Simulation summary

Compound  Case  Method  Shortest nonbonded distance from adsorbate H to surface S [Å]
Ta(NtBu)(NEt2)3 adsorbed on a free monolayer of WS2  coverage 0.72 per nm², intact  r2SCAN+rVV10  2.72